## orthorhombic ZnNpO4 in Cmmm, #65
r2SCAN+U results
shortest Np–O distance: 1.91 Å
shortest Zn–O distance: 1.96 Å